First-principles data

crystal	system	functional	remark	result
aminated (001) surface of monoclinic HfO2 with bridging NH2 and OH densities of 3.8 and 3.8 nm⁻², respectively	reaction O-H* + HfCl4 → O-HfCl3* + HCl at a full inhibitor layer of aniline (bound by aniline + NH2* → C6H6N* + NH3; 3.8 per nm²), less one molecule per cell,, slab cell with a surface area of 1.06 nm²	ωB97M-V//r2SCAN+rVV10	not checked against measurements; from a constrained structure, not a true saddle; the products lie above the transition state; the slab has a lower form	transition-state energy relative to the separated reactants -1.16 eV; ΔETS = ETS(with inhibitor) − ETS(without inhibitor), best site on each surface 0.22 eV
clean TiN (100) facet	MoO2Cl2 adsorbed on a full inhibitor layer of 1,3-diisopropylimidazol-2-ylidene (bound by IiPr → C9H15N2* + ½ H2; 1.7 per nm²), less one molecule per cell,, lateral cell area 1.78 nm², under 10 Pa of gas	transition-state theory on rev-vdW-DF2//r2SCAN+rVV10	not checked against measurements; its electronic state is in doubt; with estimated vibrations	log₁₀ of the equilibrium fractional surface coverage of the undissociated molecule at 400 °C, reactions excluded 0.0